Simulation summary

CrFeCuO4 (Imma) by r²SCAN+U => mean atomic volume 10.4 A^3/atom